Task: estimate the GGA-PBE result for stishovite (SiO2) in P42/mnm.
Answer: energy relative to the P6422 phase 187.4 meV per atom

Task: estimate the Buckingham (force field) result for anatase TiO2.
Answer: energy relative to the P6422 phase -416.8 meV per atom